Calculated properties

amorphous Hf$_{0.7}$La$_{0.16}$Al$_{0.14}$O$_{1.85}$ by DFT-r2SCAN (remark: a learned potential made the glass) -> ε(0) 18.2
amorphous Al$_{0.6}$Sr$_{0.21}$Hf$_{0.19}$O$_{1.49}$ by DFT-r2SCAN (remark: a learned potential made the glass) -> ε(0) 11.0
amorphous Ta$_{0.63}$Ti$_{0.29}$Sc$_{0.08}$O$_{2.27}$ by DFT-r2SCAN (remark: a learned potential made the glass) -> ε(0) 21.1
amorphous Si$_{0.74}$Zn$_{0.26}$O$_{1.74}$ by DFT-r2SCAN (remark: a learned potential made the glass) -> ε(0) 5.17